interstitial H near the interface of non-crystalline SiO₂ on β-Ga₂O₃(010), 0.0 Å into the β-Ga2O3 from interface 2, bonded to 1 O at charge +1, bonded to 1 Ga at charge -1 | HSE (remark: one site in one model; one charge is only metastable; the H stays a proton, with its electrons on the stack's own atoms; this method missed its lab check; includes rebonding) | vertical level above valence band of β-Ga2O3 (charge 0 to +1) 2.64 eV | lattice relaxation energy following the vertical 0 → +1 transition 1.80 eV | ΔQ (+1/0) 4.9 amu^½ Å
an O vacancy near the interface of amorphous Al2O3 on β-Ga2O3(-201), 1.1 Å into the amorphous Al2O3 from interface 1, at a site bonded to 3 Al | HSE (remark: one site in one model; a metastable level; not converged with the cell's size; a lower structure may be missing; this method missed its lab check; includes rebonding) | vertical level above valence band of β-Ga2O3 (charge +1 to +2) 1.59 eV | lattice relaxation energy following the vertical +1 → +2 transition 2.22 eV | ΔQ (+2/+1) 6.4 amu^½ Å